formula, case, functional, remark, "overall reaction energy, normalised to the number of atoms removed [eV]"
α-AlF3(11-20), "reaction Al* + 3 F* + 3 Hhfac(g) → Al vacancy + Al(hfac)3(g) + 3 HF(g) at a top Al atom (originally bonded to 5 F), 1.39 nm² cell", RPBE//r2SCAN+rVV10, r2SCAN+rVV10 missed its lab check on which materials etch, 1.78
"fluorinated wz-ZnO(10-10), 11.9 F nm⁻²", "reaction Zn* + 2 F* + 2 Ga(NMe2)3(g) → Zn vacancy + Zn(NMe2)2(g) + 2 GaF(NMe2)2(g) at a top Zn atom (originally bonded to 4 F and 1 O), 1.34 nm^2 surface supercell", ωB97M-V//r2SCAN+rVV10, "r2SCAN+rVV10 missed its lab check on which materials etch; the last uptake includes an O atom's return to its site; the surface is metastable, as it has a lower form", 2.54